DFT results

r2SCAN molecular dynamics predicts that the recoil ejection of Hf from the surface of surface of amorphous HfO2, initially bare, where 0.8 O per nm² are each replaced by 2 Cl (kick along the outward normal to the Hf atom, which has 5 Hf-O and 1 Hf-Cl bonds to the surface and lies 1.50 Å below the highest atom, 1.19 nm² cell at 0 K, one trajectory after a recoil of 18.69 eV) (remark: a learned potential made the glass) has an off-normal angle of the HfClO2 trajectory as it gets clear of the surface of 24 degrees, a lateral center-of-mass kinetic energy of HfClO2 upon detachment from the surface of 0.30 eV, a ro-vibrational KE of HfClO2 upon detachment from the surface of 1.13 eV, a lattice kinetic energy as the departing HfClO2 clears the slab of 1.52 eV and a maximum substrate atom displacement at the moment of HfClO2 escape of 0.84 Å. r2SCAN molecular dynamics predicts that the recoil ejection of SiH from the surface of β-Si3N4(0001) with 6.0 Si-H and 6.0 NH per nm² (kick along the outward normal to the group SiH as a whole, which has 3 Si-N bonds to the surface and whose Si lies 1.16 Å below the highest atom, 1.50 nm² cell at 0 K, one trajectory after a recoil of 19.9 eV) (remark: may be off, as the trajectory didn't conserve energy well) has an off-normal angle of the SiH2(NH) trajectory as it gets clear of the surface of 59 degrees, a lateral center-of-mass kinetic energy of SiH2(NH) upon detachment from the surface of 0.60 eV, a ro-vibrational KE of SiH2(NH) upon detachment from the surface of 1.98 eV, a lattice kinetic energy as the departing SiH2(NH) clears the slab of 3.46 eV and a maximum substrate atom displacement at the moment of SiH2(NH) escape of 1.04 Å. r2SCAN molecular dynamics gives the recoil ejection of Si from the surface of α-cristobalite SiO2(101) with 4.9 Si–H groups/nm² (kick along the outward normal to the Si atom, which has 4 Si-O bonds to the surface and lies 2.36 Å below the highest atom, 1.63 nm² cell at 0 K, one trajectory after a recoil of 30.41 eV) an off-normal angle of the SiO trajectory as it gets clear of the surface of 12 degrees, a lateral center-of-mass kinetic energy of SiO upon detachment from the surface of 0.05 eV, a ro-vibrational KE of SiO upon detachment from the surface of 2.60 eV, a lattice kinetic energy as the departing SiO clears the slab of 3.53 eV and a maximum substrate atom displacement at the moment of SiO escape of 3.23 Å.